Simulation summary

Compound  Case  Method  Remark  Tensile stress at 9% strain [GPa]  Tensile stress at 12% strain [GPa]  Tensile stress at 15% strain [GPa]  Tensile stress at 16.5% strain [GPa]  Tensile stress at 17.25% strain [GPa]
Σ9 (114) symmetric tilt grain boundary about the [1-10] axis in fcc Cu  tension ⊥ GB, T = 0 K, fixed lateral cell, 54-site bicrystal, min. width 2.5 Å, GB–GB distance 12 Å, E_cut 450 eV, ε vs. clean bicrystal length, tension > 0  GGA-PBEsol  a lower structure of the boundary may exist; the cell's two boundaries interact; a rearranged structure's, as it has already given way in part  12.7  15.8  18.2  19.1  19.5